We ran r2SCAN on an Y dopant on a Ga site (YGa) in beta-gallium(III) oxide (space group C2/m) (charge state 0, at the Ga site coordinated by 6 O at 1.94–2.07 Å) and found that its average Bader charge of 2 Ga atoms 3.3 Å from the defect center (higher-valued of 2 types at that distance) is 2.00 e, its avg. Bader charge (2 Ga sites, 3.4 Å from defect center) is 1.90 e and its Bader charge on a single Ga atom at 4.5 Å from the defect centre is 1.99 e.